crystal  space group  functional  remark  mixing energy relative to Zr3Ti2Ag and Zr3V2Ag in the P4/mmm structure [meV per atom]
Zr-Ti-V-Ag compound Zr3TiVAg  No. 139  AM05  doubtful: it includes the strain energy of another functional's geometry  19.14